Simulation summary

At the RPBE//rev-vdW-DF2 level, nickel–CH3N(CH3)CH2CHN(CH3)CH3 fragment on the Al-terminated NiAl(100) surface (remark: the same calculation in rev-vdW-DF2 missed its lab check) shows a formation energy relative to Ni(s), CH4(g), NH3(g) and H2(g) of 6.46 eV.

At the r2SCAN+rVV10//rev-vdW-DF2 level, adsorbed CH3CH2CH2 on the Al/Cu-terminated (001) facet of the η2 phase of CuAl (lattice parameters a > c > b) (remark: the same calculation in rev-vdW-DF2 missed its lab check) shows an E_f (vs. CH4(g), H2(g)) of 1.41 eV.

At the rev-vdW-DF2 level, Al(C2H5)2Cp adsorbed on Al-terminated Ni2Al3(10-11) (remark: this method missed its lab check; an adsorbate's ring lies on the surface, and has nearly left its metal; some starts fell apart, so it may be short-lived) shows a formation energy (against Al(C2H5)2Cp(g)) of -2.05 eV and a formation energy relative to Al(s), CH4(g) and H2(g) of 6.58 eV.

At the r2SCAN meta-GGA level, extra O atom at an interstitial site near the amorphous Al2O3/amorphous InGaZnO4 interface (distance to interface 1 = 4.4 Å, in a-InGaZnO4, CN(O) = 2 at q = +2, CN(Ga) = 2 and CN(Zn) = 1 at q = -2, EF - E_VBM(a-InGaZnO4) = 0, μ referenced to O2 molecules) (remark: one site in one model; includes a wider rearrangement of the stack; the defect moves or rebonds away from this site; not converged with the cell's size; not checked against measurements) shows a formation energy of the defect with charge q = -2 of 2.11 eV.

According to optB88-vdW//rev-vdW-DF2, CH3CH2CH2C adsorbed on the Al/Ru-terminated RuAl(110) surface (remark: the same calculation in rev-vdW-DF2 missed its lab check) has an E_f (vs. CH4(g), H2(g)) of 2.10 eV.

According to HSE06 hybrid DFT, an O vacancy near the interface in HfO2/SiO2/Si(001) (2.3 Å into the amorphous SiO2 from interface 3, the second interface of SiO2 with HfO2, at a site bonded to 2 Si, Fermi level at the VBM of Si, against O2 molecules) (remark: one site in one model; not converged with the cell's size; not checked against measurements) has a formation energy of the defect with charge q = +1 of 6.73 eV.

At the HISS level, the chlorine-on-oxygen substitutional defect in amorphous indium-gallium-zinc oxide (In:Ga:Zn molar ratio of 5:1:3) (O site originally coordinated by Zn (2.10 Å) and three In (2.10, 2.12, 2.33 Å), EF at the CBM, referenced to ½Cl2 and ½O2) (remark: a learned potential made the glass; not checked against measurements; one site in one model; includes a lasting rearrangement of the glass) shows a formation energy at charge +1 of 1.52 eV.

According to RPBE//rev-vdW-DF2, Co(NO) adsorbed on the O-precovered (11.0 nm⁻²), Al/Co-terminated CoAl(110) surface (surface cell area 0.91 nm²) (remark: the same calculation in rev-vdW-DF2 missed its lab check on clean surfaces; may include the slab's own magnetism) has a formation energy relative to Co(s), NH3(g), H2O(g) and H2(g) of 2.84 eV.

At the PBEsol on r2SCAN geometries level, V(Al)^{×} in tetragonal NbAl3 [I4/mmm, No. 139] (chemical potentials bounded by the elemental phases or spontaneous vacancy formation, competing compounds not considered) (remark: not checked against measurements) shows a defect formation energy (Nb-rich) of 1.73 eV and a defect formation energy (Al-rich) of 2.29 eV.

At the HSE06 hybrid DFT level, vacant O site near the junction of SiO2 with the (110) surface of Si (4.3 Å into a-SiO2 from interface 1, 2 Si neighbors (EF = E_VBM of Si, μ set by O2 molecules)) (remark: one site in one model; not checked against measurements) shows a formation energy of the defect with charge q = +2 of 8.08 eV, a formation energy of the defect with charge q = +1 of 7.80 eV and a formation energy of the defect with charge q = 0 of 5.43 eV.

According to DD-PBE0, interstitial Cl in amorphous In-Ga oxide (In:Ga = 1:2) (at a site where it rests at charge -1 as a chloride ion, with Cl bonded to Ga at 2.45 Å, In at 2.84 Å, In at 2.99 Å, Fermi level at the conduction band minimum, against ½Cl2) (remark: a learned potential made the glass; not checked against measurements; one site in one model; includes a lasting rearrangement of the glass) has a formation energy at charge -1 of -1.14 eV.

At the DD-PBE0 level, O interstitial in amorphous In-Ga-Zn-O (In:Ga:Zn = 1:2:1) (at a site where it rests at charge 0 as a peroxide ion, with O bonded to Ga at 1.87 Å, Zn at 2.22 Å, and O bonded to Zn at 1.96 Å, In at 2.15 Å, Fermi level at the conduction band minimum, against ½O2) (remark: a learned potential made the glass; not checked against measurements, and a related check on crystals missed; one site in one model; includes a lasting rearrangement of the glass) shows a formation energy at charge -2 of -2.07 eV.

At the HSE06 hybrid DFT level, one incorporated water molecule, molecular or as an OH pair, in amorphous Ga-Zn-O with atomic ratio Ga:Zn = 1:2 (at a site beside a void where it rests at charge 0 as two hydroxyls, with O bonded to Ga at 1.98 Å, Zn at 2.06 Å, Zn at 2.11 Å, and O bonded to Zn at 2.03 Å, Zn at 2.08 Å, Zn at 2.09 Å, Fermi level at the conduction band minimum, against water vapour) (remark: a learned potential made the glass; not checked against measurements, and a related check on crystals missed; without dispersion; one site in one model) shows a formation energy at charge 0 of -1.23 eV.

According to optB88-vdW//rev-vdW-DF2, adsorbed W(CH3)(CH) on W(110) (remark: the same calculation in rev-vdW-DF2 missed its lab check) has a formation energy relative to W(s), CH4(g) and H2(g) of 1.18 eV.

According to r2SCAN+rVV10//rev-vdW-DF2, CH3C(CH2)N adsorbed on Al/Cu-terminated θ-CuAl2(101) (remark: the same calculation in rev-vdW-DF2 missed its lab check) has a formation energy relative to CH4(g), NH3(g) and H2(g) of 2.70 eV.

According to HSE06 hybrid DFT, F interstitial in an amorphous In-Zn mixed oxide (In:Zn = 1:1 by moles of metal) (site where it relaxes to a fluoride ion in the -1 charge state, F coordinated to Zn (2.06 Å) and In (2.12 Å), Fermi level at the CBM, relative to ½F2) (remark: a learned potential made the glass; not checked against measurements; one site in one model; includes a lasting rearrangement of the glass) has a formation energy at charge -1 of -3.35 eV.